Computed values

Within r2SCAN+rVV10, the reaction SiH2(NEt2)2 → SiH(NEt2)2* + H* (SiH2(NEt2)2 = bis(diethylamino)silane) at a full inhibitor layer of aniline (bound by aniline → C6H6N* + ½ H2; 2.7 per nm²), less one molecule per cell, on W(110) (clean surface) (simulation cell cross-section 1.48 nm²) (remark: an unconfirmed saddle) is found to have a Bader charge of the reacting W atom at the transition state of 0.17 e, a Bader charge of the reacting Si atom at the transition state of 1.81 e and a Bader charge of the reacting H atom at the transition state of -0.38 e.
Within r2SCAN+rVV10, the reaction Ru(EtCp)2 → C14H17Ru* + H* (by C-H scission, on the surface's metal atoms; Ru(EtCp)2 = bis(ethylcyclopentadienyl)ruthenium) on bare tetragonal W2N(001) in the β-Mo2N structure (simulation cell cross-section 1.46 nm²) (remark: crowded by its periodic images; the slab has a lower form) is found to have a Bader charge of the reacting W atom at the transition state of 1.18 e, a Bader charge of the reacting C atom at the transition state of -0.36 e and a Bader charge of the reacting H atom at the transition state of -0.18 e.